Calculated properties

## tetragonal Al5SiS4 (space group I4/m), at 12 GPa
PBEsol results
length of lattice vector a: 7.810 Å
unit cell dimension c: 4.919 Å
density ρ: 3.224 g/cc
mean nearest-neighbour (NN) spacing: 2.441 Å
shortest bond length from Al to its first coordination sphere: 2.433 Å
largest Al–ligand distance in the first coordination shell: 2.511 Å

## orthorhombic AuS2Br (space group C2221)
rev-vdW-DF2 results
frequency of the lowest Γ-point optical mode (negative values denote imaginary frequencies): 32.66 1/cm

## tetragonal AlIrTiCa (space group P-42m)
optB88-vdW results
remark: doubtful
DOS within ~0.4 eV of EF: 0.432 states/eV per atom

## monoclinic MoWPAs3 (space group Cm)
PET-OMat-S (machine-learned potential) results
frequency of the lowest Γ-point optical mode (negative values denote imaginary frequencies): 134.3 1/cm

## tetragonal V2W5 (space group I4/mmm)
PBEsol results
average volume per atom: 15.0 A^3/atom

## tetragonal InBa2SbO6 (space group P4/mmm)
MACE-MPA-0 (machine-learned potential) results
remark: without LO-TO splitting
ω_max(Γ): 656 1/cm

## tetragonal PbIrBa (space group P4/nmm)
r2SCAN results
DOS within ~0.2 eV of EF: 0.700 states/eV per atom

## TlNiGaF6 (space group P312)
SCAN+rVV10 results
net magnetization: 0.22 μB per atom

## orthorhombic CuCoCa2O4 (space group Immm), Immm order with 50% unlike pairs
BEEF-vdW results
DOS within ~0.4 eV of EF: 0.535 states/eV per atom
electron spin polarization in an energy window around EF: -32.75 %
highest spin magnetic moment among all atomic sites: 2.362 μB

## AgIn3N2Se2 (space group P-4m2)
r2SCAN results
DOS within ~0.2 eV of EF: 0.139 states/eV per atom

## triclinic C9H7N5 (space group P-1), at 3 GPa
HSE06+D3 results
largest H–ligand distance in the first coordination shell: 1.087 Å
change in cell volume: -14.19 %

## triclinic C18H4Br4N4S4 (space group P-1), at 2 GPa
HSE06+D3 results
average volume per atom: 13.3 A^3/atom

## Cu3Pd3In2SnSb (space group Pm), +1.5% biaxial strain in the (001) plane
SevenNet-0 (machine-learned potential) results
total energy per atom referenced to zero strain: 2.517 meV/atom
mean in-plane stress (negative in compression): 1.444 GPa

## tetragonal In5Ta4Zn (space group P4/mmm), on the lattice of ZnZr4In5
r2SCAN results
mean nearest-neighbour (NN) spacing: 3.053 Å
mean distance between the tantalum site and the 12 closest atoms: 3.114 Å

## rhombohedral Sn3Si3C8 (space group R3m), at 1.5 GPa
PBEsol results
DOS within ~0.4 eV of EF: 0.056 states/eV per atom

## cubic Cu3Ti (space group Pm-3m)
LDA results
remark: doubtful
K0: 167 GPa

## IrCo3Ni (space group Imm2), +2% biaxial strain in the (010) plane
PBEsol results
DOS within ~0.4 eV of EF: 1.339 states/eV per atom
highest spin magnetic moment among all atomic sites: 1.636 μB
total energy per atom referenced to zero strain: 9.188 meV/atom
mean in-plane stress (negative in compression): 6.317 GPa

## trigonal Mo3TaS5Te3 (space group P3m1)
SCAN+rVV10 results
DOS within ~0.4 eV of EF: 0.214 states/eV per atom

## monoclinic NiCoPt10 (space group P2/m)
mBEEF results
remark: not the ground state
net magnetization: 0.40 μB per atom

## orthorhombic NbTa3 (space group Cmcm)
PET-OMat-S (machine-learned potential) results
E_form: 0.00 eV per atom

## rhombohedral Y5As (space group R-3m)
PBEsol results
remark: without LO-TO splitting
ω_max(Γ): 226 1/cm

## tetragonal AlWNb2 (space group P4/mmm)
r2SCAN results
single-crystal elastic constant C13: 144.1 GPa
single-crystal elastic constant C33: 273.4 GPa
single-crystal elastic constant C44: 95.38 GPa
Poisson's ratio (Voigt–Reuss–Hill average): 0.315
longitudinal wave speed cL in a polycrystal: 5.527 km s⁻¹
vt (polycrystal): 2.870 km s⁻¹

## hexagonal WO3 (space group P6/mmm), on the lattice of UO3
PBEsol results
calculated Eg: 0.00 eV
experiment: unstrained WO3 (P21/c): band gap 2.8 eV (approximate)

## cinnabar (HgS) (space group P3221), at 2 GPa
HSE06+D3 results
length of lattice vector a: 4.113 Å
unit cell dimension c: 9.409 Å
density ρ: 8.409 g/cc
mean nearest-neighbour (NN) spacing: 2.385 Å
shortest bond length from S to its first coordination sphere: 2.385 Å
largest S–ligand distance in the first coordination shell: 2.385 Å
experiment: HgS (alpha, P3121) at ambient pressure: density 8.1 g/cm³ (298 K); HgS (α, cinnabar, P3121) at ambient pressure: a = 4.149, c = 9.495 Å